* Cr4Mo [I4/m, no. 87]: PET-OMat-S (machine-learned potential) atomic volume 12.5 Å³ per atom
* Ga6Pt2Ni2La [Amm2, no. 38]: DFT (r2SCAN) atomic volume 16.1 Å³ per atom
* In5CN4 [I4/m, no. 87]: PET-OMAD-S (machine-learned potential) atomic volume 12.8 Å³ per atom
* Ga2InAsSb2 [Imm2, no. 44]: DFT-PBEsol atomic volume 28.3 Å³ per atom
* BiMg2Ba2SbH2 [P21/m, no. 11]: PET-OMAD-S (machine-learned potential) atomic volume 24.8 Å³ per atom
* As4Se3SBr4 [Cm, no. 8]: rVV10 atomic volume 26.9 Å³ per atom
* Cu3PtCo3 [R3m, no. 160]: EAM (force field) atomic volume 11.9 Å³ per atom
* Sc4Ag2MgCu [Amm2]: DFT-PBEsol atomic volume 19.3 Å³ per atom
* Li4BaBi2 [R-3m]: DFT-PBEsol atomic volume 25.3 Å³ per atom
* BiRhCa [Pnma, no. 62]: PET-OMat-S (machine-learned potential) atomic volume 23.7 Å³ per atom
* CuAg3V4O12 [Immm]: PET-MAD-S 1.6 (machine-learned potential) atomic volume 10.1 Å³ per atom
* Pd4Pt2TiZr [P4/mmm, no. 123]: DFT (r2SCAN) atomic volume 15.5 Å³ per atom
* Pb3SSe2 [P21/m, no. 11]: PET-OMAD-S (machine-learned potential) atomic volume 27.5 Å³ per atom
* Al4GaP2As3 [R3m, no. 160]: DFT-PBEsol atomic volume 21.9 Å³ per atom
* Sr4Mg3 [I4/mmm]: SevenNet-0 (machine-learned potential) atomic volume 40.3 Å³ per atom
* BiY3Te2 [C2/m, no. 12]: hybrid DFT (HSE06) atomic volume 29.7 Å³ per atom